r2SCAN-D4//ωB97X-D3(BJ) gives the gas-phase dissociative ionization e⁻ + BHBr2 → BHBr⁺ + Br + 2 e⁻ (remark: not checked against measurements) a 0 K thermochemical threshold energy of 11.98 eV.

r2SCAN-D4//ωB97X-D3(BJ) gives the gas-phase ion-pair formation e⁻ + EtOH → C2H5⁺ + OH⁻ + e⁻ (parent molecule: ethanol) (remark: not checked against measurements) a 0 K thermochemical threshold energy of 10.35 eV.

ωB97M-V//ωB97X-D3(BJ) gives the electron-induced heterolytic cleavage MgClI → MgI⁺ + Cl⁻ in the gas phase (remark: not checked against measurements) a 0 K thermochemical threshold energy of 8.54 eV.

ωB97M-V//ωB97X-D3(BJ) gives electron-induced heterolysis of gas-phase Au(N2) into the Au anion and the N2 cation (remark: not checked against measurements; unsure, as CCSD(T) disagrees) a 0 K thermochemical threshold energy of 14.11 eV.

PBE0-D3(BJ)//ωB97X-D3(BJ) predicts that the gas-phase ion-pair formation e⁻ + BHMe → BH⁻ + CH3⁺ + e⁻ (remark: not checked against measurements) has a 0 K thermochemical threshold energy of 13.50 eV.

CCSD(T)//ωB97X-D3(BJ) predicts that the gas-phase dissociative electron attachment e⁻ + InH2(SiMe3) → InH(SiMe3) + H⁻ (remark: not checked against measurements) has a 0 K thermochemical threshold energy of 2.24 eV.

ωB97M-V//ωB97X-D3(BJ) predicts that the gas-phase dissociative ionization e⁻ + Si(OH)(OEt) → Si(OEt) + OH⁺ + 2 e⁻ (remark: not checked against measurements) has a 0 K thermochemical threshold energy of 18.35 eV.

ωB97M-V//ωB97X-D3(BJ) predicts that the electron-induced heterolytic cleavage NBr2 → NBr⁺ + Br⁻ in the gas phase (remark: not checked against measurements) has a 0 K thermochemical threshold energy of 8.73 eV.